{"formula": "aqueous half-reaction [FeCl4]⁻ + e⁻ ⇌ [FeCl4]²⁻", "xc": "PBE0-D3(BJ)/SMD//B3LYP-D4 with no outer waters and a literature proton hydration energy", "remark": "the same calculation in ωB97M-V/SMD missed its lab check; the method's mean absolute error on like measurements is 0.38 V", "standard electrode potential vs SHE [V]": 0.27}